LiCuHf2Se5 [Cmcm] | MACE-MPA-0+D3(BJ) (machine-learned potential) | formation enthalpy -1.18 eV atom⁻¹
CoNiSi4 [R-3m], (11-20) surface, 7.6 Å film | LDA | work function φ 5.16 eV